{"formula": "WTiC", "sg": "Pna21", "case": "+1.5% biaxial strain in the (001) plane", "xc": "r2SCAN", "density of electronic states g(E) within roughly 0.4 eV on either side of the Fermi level [states/eV per atom]": 0.408}
{"formula": "AlB2As3", "sg": "P3m1", "xc": "PBE", "density of electronic states g(E) within roughly 0.4 eV on either side of the Fermi level [states/eV per atom]": 0.226}
{"formula": "intermetallic Sr2Pt5Cd5", "sg": "Amm2", "xc": "AM05", "density of electronic states g(E) within roughly 0.4 eV on either side of the Fermi level [states/eV per atom]": 0.413}
{"formula": "rhombohedral Sb", "sg": "R-3m", "xc": "PBEsol", "remark": "doubtful", "density of electronic states g(E) within roughly 0.4 eV on either side of the Fermi level [states/eV per atom]": 0.166}